Relaxed structures from a DFT study of the aqueous cleavage of the Ge-S bond of Ge(OH)3-SGeH3 (a cluster model of sulfur-passivated germanium) by HF; 3 further explicit waters

They can include metastable forms and fragments. Learned potentials proposed many of the starting structures.

The reactants' complex (1 F, 2 Ge, 13 H, 6 O and 1 S atoms, singlet), relaxed in B3LYP-D4 in a continuum of water:
23
pbc="F F F"
O -0.373 0.148 1.523
Ge -1.438 0.797 0.265
O -3.034 0.381 0.941
O -1.075 -0.201 -1.189
S -1.329 2.964 -0.134
Ge 0.699 3.154 -1.177
F 2.445 -2 -0.72
O 2.233 0.16 0.925
O 0.14 -2.587 -0.773
O -0.56 -2.595 1.832
H 0.599 0.191 1.285
H -3.775 0.678 0.388
H -1.508 0.104 -2.003
H 0.801 2.062 -2.246
H 0.622 4.565 -1.771
H 1.799 3.036 -0.114
H 1.421 -2.279 -0.752
H 2.383 -0.585 0.3
H 2.469 0.959 0.428
H -0.138 -2.722 0.175
H -0.334 -1.758 -1.037
H -1.474 -2.863 2.016
H -0.574 -1.608 1.838

An intermediate (1 F, 2 Ge, 13 H, 6 O and 1 S atoms, singlet), relaxed in B3LYP-D4 in a continuum of water:
23
pbc="F F F"
O -0.498 0.703 -0.58
Ge 0.586 -0.712 -0.729
O 0.32 -1.898 -2.022
O 1.349 -1.331 0.729
S -1.699 -2.064 0.24
Ge -3.202 -1.762 -1.459
F 1.979 0.183 -1.489
O 2.956 2.133 0.286
O -0.934 1.452 2.083
O 1.741 0.742 2.374
H -0.111 1.471 -1.036
H 0.956 -1.762 -2.745
H -2.17 -1.07 1.025
H -2.929 -0.398 -2.101
H -2.906 -2.932 -2.402
H -4.599 -1.849 -0.832
H 2.735 1.488 -0.413
H 3.925 2.152 0.314
H 2.21 1.313 1.723
H -0.876 1.256 1.122
H -1.167 2.391 2.136
H 0.818 1.086 2.389
H 1.515 -0.591 1.387
